First-principles data

HISS gives the N_O defect in amorphous InGaZnO4 with a low mass density of 5.53 g cm⁻³ (where the host O had one 1.85 Å bond to Ga and two bonds to Zn of 1.87 and 1.97 Å) (remark: a learned potential made the glass; not checked against measurements, and a related check on crystals missed; one site in one model) a (+/-) transition level below the conduction band of 0.80 eV and a (+/-) transition level above the valence band of 2.76 eV.
PBEsol ΔSCF on r2SCAN+rVV10 geometries predicts that an Al atom (in C4H10AlO4; bonded to O and C, and to 2 O of the surface) of the adsorbed product of the step O-AlMe(OiPr)* + O3 → O-AlMe(OCMe2-OOOH)* (earlier: AlMe2(OiPr) monomer binds at O-H and loses Me as CH4) on silanol-terminated SiO2 (α-cristobalite, (101) face) with 4.9 single ≡Si–OH sites per nm² (surface coverage 0.61 nm⁻²) (remark: not checked against measurements; the product may have lower forms) has an Al 2p3/2 core-level binding energy shift ΔE_B referenced to Al bonded to O and 2 C in the free Al(CH3)2(OiPr) molecule of 0.02 eV.
r2SCAN+rVV10 gives a Pca2_1 HfO2 (101) slab in vacuum (8 cation layers) (c-axis polarization, 4 H2O added to each side of the slab, in-plane cell area 36 Å²) (remark: the same calculation in HSE06 missed its lab check; it may have no barrier to the lower form; some molecules are loosely bound and turn easily; sensitive to the arrangement of H; only metastable; the k-mesh can miss a band edge) a bulk-referenced ionization potential of the positively polarized surface of 5.47 eV and an ionisation potential from the bulk valence band maximum at the negatively polarised face of 7.72 eV.
r2SCAN+rVV10 gives the reaction Ru(EtCp)(dmpd) → C14H19Ru* + H* (by C-H scission; Ru(EtCp)(dmpd) = (2,4-dimethylpentadienyl)(ethylcyclopentadienyl)ruthenium) at a full inhibitor layer of bis(dimethylamino)dimethylsilane (bound by SiMe2(NMe2)2 → SiC6H17N2* + ½ H2; 1.9 per nm²) on bare Ru(0001) (1.57 nm² cell) (remark: not checked against measurements; the inhibitors move aside, over an unknown barrier) an adsorbed-product state energy with respect to the isolated reactants of -0.45 eV.
r2SCAN+rVV10 predicts that the etch step (*Si)(*SiH)2SiH + H2O(g) + H2O(g) → (*Si)(*SiH)SiH(OH) + *SiH2 + H2O(g) (H2O breaking the Si-Si chain bond, with a second H2O as the proton's relay) on Si(110) with a single hydrogen atom chemisorbed on each first-layer silicon atom (simulation box with 1.25 nm² in-plane area) (remark: its k-points omit Γ, so the gap may be too wide) has a lowest unoccupied energy level of the slab relative to vacuum after the reaction step and removal of any gaseous product of -3.36 eV.